compound & symmetry & system & functional & remark & calculated largest gap near E$_F$ [eV] \\
\hline
CdZn2Se3 & I-4m2 & neutral Cd interstitial, 30-atom cell & DD-RSH-CAM & doubtful & 1.278 \\